Computed values

Q: What does PBE give for tetragonal PbSnZr2O6 (lead tin zirconium oxide) [P4/mmm, No. 123] (remark: doubtful)?
A: The average electron effective mass is 0.26 m_e.

Q: What does LDA give for orthorhombic Ba3ZrTi2O9 (barium zirconium titanium oxide) [Amm2, No. 38] (-1% biaxial strain in the (001) plane)?
A: The average electron effective mass is 0.59 m_e.

Q: What does GFN1-xTB (tight binding) give for alpha-Si3N4 [P31c] (-3% biaxial strain in the (0001) plane)?
A: The average electron effective mass is 1.09 m_e.
Experimentally, Si3N4 (amorphous) has an electron mass of 0.5 m_e (film, approximate value).

Task: estimate the PBE result for trigonal BaSr2MgGe2O8 [P-3m1, No. 164] (-1.5% biaxial strain in the (0001) plane).
Answer: average electron effective mass 0.39 m_e

Task: estimate the mBJ result for rhombohedral CsAuF2 (cesium gold fluoride) [R-3m, No. 166].
Answer: average electron effective mass 0.62 m_e

Task: estimate the PBEsol result for monoclinic Zn2GeSiN4 [Pc, No. 7] (+2% uniaxial strain along [001], other dimensions held).
Answer: average electron effective mass 0.25 m_e

Task: estimate the rev-vdW-DF2 result for PbSnSSe [Amm2] (-3% uniaxial strain along [100], other dimensions held).
Answer: average electron effective mass 0.20 m_e

Task: estimate the revPBE result for Sr2CaTi2O7 [I4mm] (+2.25% biaxial strain in the (100) plane).
Answer: average electron effective mass 0.63 m_e